4H-silicon carbide (P6$_3$mc), $\mathrm{Ni_{C}}$, polytype 4H, C_k site, neutral charge state, directional average by HSE06 (partly with r2SCAN force constants) + T-matrix and Boltzmann transport (remark: the same calculation in r2SCAN missed its lab check; from a small supercell, whose images affect the defect strongly) → critical defect density n$_c$ for a 10% loss of lattice thermal conductivity (LTC) at 300 K 7.7e+17 per cm³, critical defect density n$_c$ for a 50% loss of lattice thermal conductivity (LTC) at 300 K 1.9e+19 per cm³
β-silicon nitride, $\mathrm{As_{N}}$, site N 6h, q=+2, As off-site (interstitial + vacancy type), w/o ph-e scattering, directional avg. by r2SCAN + T-matrix and Boltzmann transport (remark: this method missed its lab check on dopants that give free carriers; the defect's scattering is probably a little low; this method makes the pure crystal's conductivity far too high; a defect's relative effect may be much too large) → critical defect density n$_c$ for a 10% loss of lattice thermal conductivity (LTC) at 300 K 1.5e+18 per cm³, critical defect density n$_c$ for a 50% loss of lattice thermal conductivity (LTC) at 300 K 2.4e+19 per cm³
indium gallium zinc oxide (R3m), $\mathrm{Li_{Ga}}$, ordered structure, charge state -2, phonon-carrier scattering neglected, directionally averaged by HSE06 (partly with r2SCAN force constants) + T-matrix and Boltzmann transport (remark: the same calculation in r2SCAN missed its lab check on dopants that give free carriers; the defect's scattering is probably a little low; the real, disordered material conducts heat much less well) → critical defect density n$_c$ for a 10% loss of lattice thermal conductivity (LTC) at 300 K 5.7e+19 per cm³
alpha-gallium oxide (R$\bar{3}$c), $\mathrm{B_{Ga}}$, uncharged defect, boron relaxed away from the ideal site, mean over crystal directions by r2SCAN + T-matrix and Boltzmann transport (remark: this method missed its lab check; the change in the bonds probably reaches beyond the atoms calculated) → critical defect density n$_c$ for a 10% loss of lattice thermal conductivity (LTC) at 300 K 5.8e+19 per cm³, critical defect density n$_c$ for a 50% loss of lattice thermal conductivity (LTC) at 300 K 1e+21 per cm³
c-boron nitride, $\mathrm{La_{B}}$, neutral charge state by HSE06 (partly with r2SCAN force constants) + T-matrix and Boltzmann transport (remark: the same calculation in r2SCAN missed its lab check; from a small supercell, whose images affect the defect strongly) → critical defect density n$_c$ for a 10% loss of lattice thermal conductivity (LTC) at 300 K 2.1e+18 per cm³, critical defect density n$_c$ for a 50% loss of lattice thermal conductivity (LTC) at 300 K 3.4e+19 per cm³
zinc-blende aluminum arsenide, $\mathrm{Si_{Al}}$, q = +1, no scattering by free electrons or holes by HSE06 (partly with r2SCAN force constants) + T-matrix and Boltzmann transport (remark: the same calculation in r2SCAN missed its lab check on dopants that give free carriers; the defect's scattering is probably a little low) → critical defect density n$_c$ for a 10% loss of lattice thermal conductivity (LTC) at 300 K 2.7e+19 per cm³, critical defect density n$_c$ for a 50% loss of lattice thermal conductivity (LTC) at 300 K 4.6e+20 per cm³
C (Fd-3m), interstitial Li, charge +1, no free-carrier scattering by r2SCAN + T-matrix and Boltzmann transport (remark: this method missed its lab check on dopants that give free carriers) → critical defect density n$_c$ for a 10% loss of lattice thermal conductivity (LTC) at 300 K 7.6e+18 per cm³, critical defect density n$_c$ for a 50% loss of lattice thermal conductivity (LTC) at 300 K 1.4e+20 per cm³
cubic boron arsenide (F$\bar{4}$3m), $\mathrm{Fe_{i}}$, charge state 0, 2 unpaired spins by r2SCAN + T-matrix and Boltzmann transport (remark: this method missed its lab check; leaves out scattering by the defect's spin or reorientation) → critical defect density n$_c$ for a 10% loss of lattice thermal conductivity (LTC) at 300 K 3.6e+17 per cm³, critical defect density n$_c$ for a 50% loss of lattice thermal conductivity (LTC) at 300 K 3.9e+18 per cm³